The (010) surface plane of monoclinic PdNiSn$_4$ in P2$_1$/c (3.5 Å slab) was studied in PBEsol, where its work function equals 4.28 eV.

Within r2SCAN+D3(BJ)-ATM+SOC, the (110) surface plane of cubic CuAlGe in F-43m (6.1 Å slab) is found to have a work function of 4.75 eV.

Within r2SCAN, the (11-20) surface plane of hexagonal YHfPt$_4$Ga$_2$ in P-6m2 (6.4 Å slab) is found to have a work function of 4.18 eV.

Within r2SCAN+SOC, the (11-20) surface plane of trigonal HfNbCN in P3m1 (4.7 Å slab) is found to have a work function of 3.89 eV.

Within r2SCAN, the (110) surface plane of tetragonal Ni$_4$CuAl$_3$ in P4/mmm (4.1 Å slab) is found to have a work function of 4.67 eV.

The (10-10) surface of Pd6Ge2As in P-62m (5.9 Å film) was studied in r2SCAN, where its work function equals 4.58 eV.

The (001) surface plane of monoclinic SrRh$_2$As$_2$ in P2$_1$/c (16.7 Å slab) was studied in PBEsol, where its work function equals 4.22 eV.

The (010) surface plane of monoclinic Ca$_3$Co$_4$Ga$_2$ in C2/m (4.1 Å slab) was studied in HSE06 (remark: doubtful), where its work function equals 2.52 eV.

Within r2SCAN, the (10-11) surface plane of rhombohedral GeSb$_2$Te$_4$ in R-3m (3.7 Å slab) is found to have a work function of 4.96 eV.

A thin film exposing the (001) face of Ag$_4$Cu (t$_{film}$ ≈ 9 Å, surface ∥ parent {111}_cubic) was studied in optPBE-vdW, where its work function equals 4.73 eV.

Within HSE06, a thin film exposing the (100) face of SrPd$_2$Sb$_2$ (ca. 14 Å thick, outermost palladium exchanged for copper) is found to have a work function of 4.04 eV.

Within HSE06, the (001) surface plane of tetragonal YRu$_4$P$_2$ in P4$_2$/mnm (9.4 Å slab) is found to have a work function of 4.22 eV.

Within HSE12s+SOC, the (110) surface plane of tetragonal Ta$_4$WMo in P4/mmm (9.1 Å slab) is found to have a work function of 4.87 eV.

A substitutional Cl impurity at the S site (next to 2 Mo and 1 V) in a sheet of MoVS$_4$ (1 of 24 replaced) was studied in PBEsol (remark: doubtful), where its work function equals 5.84 eV.

Within HSE06, the (11-20) surface of BaAuO2 in P63/mmc (10.5 Å film) is found to have a work function of 4.82 eV.

Within TASK, the (11-20) surface plane of trigonal MoCrC in P3m1 (4.4 Å slab) is found to have a work function of 3.45 eV.